DFT results

A vacancy–H defect pair (V_{B}–H_{i}) in c-boron nitride (charge +1, spin 3/2, about C3v symmetry, nucleus: N with 4 B at 1.57 Å, 2.41 Å from the atom with the most spin, mean of 3 alike) was studied in HSE (remark: a state with opposed spins is lower; not HSE06's ground state), where its ¹⁴N principal hyperfine coupling constant (smallest in magnitude) equals 1.29 MHz, its ¹⁴N A-tensor eigenvalue of intermediate magnitude equals 1.32 MHz, its principal ¹⁴N hyperfine coupling constant of largest magnitude equals 5.25 MHz and its core-polarization contribution to the ¹⁴N isotropic hyperfine coupling constant equals -1.22 MHz.
Within HSE, an As–H defect pair (As_{N}–H_{i}) in gallium nitride (charge 0, spin 1/2, about Cs symmetry, nucleus: N with 4 Ga at 1.93 to 1.97 Å, 1.97 Å from the atom with the most spin) (remark: this charge is never the stable one) is found to have a ¹⁴N principal hyperfine coupling constant (smallest in magnitude) of 29.0 MHz, a ¹⁴N A-tensor eigenvalue of intermediate magnitude of 29.3 MHz, a principal ¹⁴N hyperfine coupling constant of largest magnitude of 37.6 MHz and a core-polarization contribution to the ¹⁴N isotropic hyperfine coupling constant of -2.23 MHz.
Within HSE, a substitutional Au impurity at the Al site (AuAl) in aluminum nitride (charge -1, spin 1/2, about C3v symmetry, nucleus: N with 4 Al at 1.91 Å, 3.05 Å from the atom with the most spin) is found to have a ¹⁴N principal hyperfine coupling constant (smallest in magnitude) of 8.06 MHz, a ¹⁴N A-tensor eigenvalue of intermediate magnitude of 8.06 MHz, a principal ¹⁴N hyperfine coupling constant of largest magnitude of 13.9 MHz and a core-polarization contribution to the ¹⁴N isotropic hyperfine coupling constant of -1.76 MHz.